Calculated properties

Within PBE+D3(BJ), ordered Hf0.5Ti0.5Br2.5Cl1.5 (P1) (+3% biaxial strain parallel to (001)) (remark: doubtful) is found to have an average electron effective mass of 3.84 mₑ. Within optB88-vdW, TaNbC2 (P4/mmm) (+2% biaxial strain in the (110) plane, other dimensions held) is found to have a calculated band gap Eg of 0.00 eV. Within rigid-ion Morse (force field), Ba2ZrSnO6 (P4/mmm) is found to have a C44 of 89.41 GPa, a νH of 0.254, a speed of sound (longitudinal, polycrystalline) of 6.658 km/s, an aggregate shear-wave velocity VS of 3.824 km/s and a θD from elastic constants of 519.6 K. CsBa2AsCl2 (P-6m2) (+0.75% uniaxial strain along [11-20]) was studied in GW (G₀W₀@PBE), where its calculated band gap Eg equals 1.76 eV. Within revPBE, Ag2InTaO5 (P4mm) (P = 5 GPa) is found to have a DOS near EF (about ±0.2 eV) of 0.041 states/eV per atom. alpha-KHF2 (I4/mcm) (-0.75% [110] uniaxial strain) was studied in MACE-MPA-0+D3(BJ) (machine-learned potential), where its elastic strain energy equals 0.148 meV per atom and its tension-positive uniaxial stress equals -0.456 GPa. 15R-ZnS (R3m) was studied in DFT-PBEsol, where its average electron effective mass equals 0.17 mₑ. In experiments on ZnS (hexagonal (C6v)), the electron mass is 0.28 m_e (single crystal). KLiH2S2 (P-4m2) was studied in PBE+D3(BJ), where its average electron effective mass equals 0.44 mₑ. Within Stillinger-Weber (force field), Cd2HgS2Te (P3m1) is found to have a C44 of 24.93 GPa, a νH of 0.289, a speed of sound (longitudinal, polycrystalline) of 3.759 km/s, an aggregate shear-wave velocity VS of 2.048 km/s and a θD from elastic constants of 225.4 K. V2Co3Cu3 (C2/m) was studied in DFT-PBE, where its enthalpy of formation equals 0.01 eV/atom. Within revPBE+D3(BJ), ZnSnO2 (P4mm) is found to have a calculated direct band gap of 1.861 eV. Within DFT-PBEsol, Cu6GaSn (Pmm2) (+1.6% biaxial strain in the (001) plane) is found to have a cell volume per atom of 13.1 Å³ per atom.